[r2SCANh] CdO2Sr [R-3m]: cell volume per atom = 20.0 Å³ per atom
[DFT (r2SCAN)] NaNb3O6 [P6322]: site magnetic moment (max.) = 0.22 μB, J_s = 0.00 T, E(lowest non-FM order) − E(FM) = -48 meV per magnetic atom
[r2SCAN+D4] SbBr3Cl2 [P63/mmc]: net magnetic moment μ = 0.00 Bohr magnetons per atom
[r2SCAN+U] Bi2CoHfO6 [R3]: site magnetic moment (max.) = 2.61 μB, J_s = 0.00 T, E(lowest non-FM order) − E(FM) = -1 meV per magnetic atom
[DFT (r2SCAN)] OTl [R-3m]: formation energy = -0.71 eV/atom
[DFT (PBEsol)] CoCs3S3 [C2/m]: cell volume per atom = 32.1 Å³ per atom
[DFT (r2SCAN)] CIrV3 [Pm-3m]: net magnetic moment μ = 0.29 Bohr magnetons per atom
[DFT (r2SCAN)] Cu2La2O5 [Pbam]: spin polarisation of the current along its most favourable direction = 0.0 %, maximal altermagnetic spin-splitting energy = 0.00 eV, average altermagnetic spin splitting = 0.000 eV, energy of the lowest non-altermagnetic order relative to the lowest altermagnetic order = -93.4 meV per magnetic atom